First-principles data

compound & case & method & remark & result \\
\hline
gaseous TiCl3(OPh)⁻ & doublet, anion of: trichloro(phenoxo)titanium & ωB97X-D3(BJ) & - & center-to-ligand Ti-Cl separation 2.292 Å; titanium–oxygen distance 1.865 Å; smallest ∠(Cl–Ti–Cl) 109 °; maximum Cl-Ti-Cl angle 110 °; narrowest Cl–Ti–O angle 105 °; maximum Cl-Ti-O angle 117 ° \\
gaseous TiCl(OMe)2⁻ & triplet, anion of: chlorodimethoxotitanium & ωB97X-D3(BJ) & a ground state's spin is unsure & titanium–chlorine distance 2.416 Å; center-to-ligand Ti-O separation 1.880 Å; narrowest Cl–Ti–O angle 113 °; maximum Cl-Ti-O angle 114 °; O-Ti-O bond angle 133 ° \\
gas-phase abstraction TiCpCl3 + CH3 → TiCpCl2 + CH3Cl & - & ωB97X-D3(BJ) & - & Ti–Cl interatomic distance for the bond that reacts in the first reactant 2.21 Å; MBO of the reacting Ti–Cl bond in reactant 1 1.14; Hirshfeld atomic charge on titanium in reactant 1 0.35 e \\
the transition state of the gas-phase silylation Ti(N(CH3)2)2Cl2 + SiH4 → Ti(N(CH3)2)2(SiH3)Cl + HCl & singlet path & ωB97X-D3(BJ) & - & r(Ti–Cl) for the bond being broken 2.73 Å; MBO of the breaking Ti–Cl bond 0.44; r(H–Si) for the bond being broken 2.02 Å; MBO of the breaking H–Si bond 0.17; forming Ti–Si bond length 2.65 Å; MBO(Ti···Si) for the bond being formed 0.74 \\
gaseous TiCl(OMe)3⁺ & doublet, cation of: chlorotrimethoxotitanium & ωB97X-D3(BJ) & - & titanium–chlorine distance 2.178 Å; shortest Ti–O bond length (central atom to ligand) 1.715 Å; maximum Ti–O distance (central atom to ligand) 2.050 Å; narrowest Cl–Ti–O angle 104 °; maximum Cl-Ti-O angle 113 °; smallest ∠(O–Ti–O) 105 ° \\
gas-phase protolysis TiCpCl3 + CH3OH → Ti(CH3O)CpCl2 + HCl & - & ωB97X-D3(BJ) & - & Ti–Cl interatomic distance for the bond that reacts in the first reactant 2.21 Å; MBO of the reacting Ti–Cl bond in reactant 1 1.14; Hirshfeld atomic charge on titanium in reactant 1 0.35 e; reacting H-O bond distance in reactant 2 0.96 Å; MBO of the reacting H–O bond in reactant 2 0.98 \\
transition state of the gas-phase silylation TiCpCl3 + Si2H6 → Ti(SiH3)CpCl2 + SiH3Cl & singlet path & ωB97X-D3(BJ) & - & r(Ti–Cl) for the bond being broken 2.45 Å; MBO of the breaking Ti–Cl bond 0.69; interatomic distance of the Si–Si bond undergoing cleavage 2.62 Å; breaking-bond Si-Si bond order (Mayer) 0.48; forming Ti–Si bond length 2.70 Å; MBO(Ti···Si) for the bond being formed 0.56 \\
complex of Ti(CH$_3$)Cl$_3$ with atomic hydrogen that precedes the gas-phase abstraction yielding Ti(CH$_3$)Cl$_2$ and HCl & doublet & ωB97X-D3(BJ) & - & length of the Ti–Cl bond that is cleaved in the reaction 2.17 Å; Mayer bond order for the titanium–chlorine bond that undergoes cleavage in the reaction 1.15; H-Cl internuclear distance for the bond formed in going from reactants to products 3.44 Å; H-Cl MBO (bond formed on reaction) 0.00 \\
TS(TiCl$_4$ + SiH$_2$Cl$_2$ → Ti(SiHCl$_2$)Cl$_3$ + HCl, gas-phase silylation) & singlet path & ωB97X-D3(BJ) & - & r(Ti–Cl) for the bond being broken 2.48 Å; MBO of the breaking Ti–Cl bond 0.61; r(H–Si) for the bond being broken 1.98 Å; MBO of the breaking H–Si bond 0.14; forming Ti–Si bond length 2.67 Å; MBO(Ti···Si) for the bond being formed 0.72 \\
gaseous TiCl2(OtBu)⁺ & singlet, cation of: (tert-butoxo)dichlorotitanium & ωB97X-D3(BJ) & - & center-to-ligand Ti-Cl separation 2.132 Å; titanium–oxygen distance 1.664 Å; Cl-Ti-Cl bond angle 115 °; Cl–Ti–O angle 111 ° \\
gaseous TiCl3(OtBu) & - & PBE0-D3(BJ) & - & central-atom-to-ligand Ti-Cl distance 2.192 Å; central-atom-to-ligand Ti-O distance 1.710 Å; partial charge on the central Ti from IAO population analysis 1.26 e; QTAIM charge on the central Ti 2.14 e \\
gaseous TiCl3Br & name: bromotrichlorotitanium & ωB97X-D3(BJ) & - & center-to-ligand Ti-Cl separation 2.156 Å; titanium–bromine distance 2.303 Å; Br–Ti–Cl angle 109 °; Cl-Ti-Cl bond angle 110 ° \\